formula	symmetry	theory	quadrupole coupling size (Mn) [MHz]	highest NQR line (Mn) [MHz]
SrMnAl11 intermetallic	C2/m	DFT (r2SCAN)	12.0	3.59